Computed values

According to DD-PBE0 on HSE06 geometries, the Li–Ga complex (Li(Al)–Ga(Al)) in w-AlN (charge 0, spin 1, about Cs symmetry, nucleus: N with 3 Al at 1.83 to 1.86 Å and 1 Li at 1.90 Å, 3.4 Å from the atom with the most spin, mean of 2 alike) has an a_iso(¹⁴N) of 2.65 MHz, a ¹⁴N dipolar HFCC A_dip (A∥ = A_iso + 2A_dip) of 1.85 MHz, a ¹⁴N NQCC of -0.55 MHz and an integrated spin magnetization in the atom's Voronoi volume of 0.082 electrons.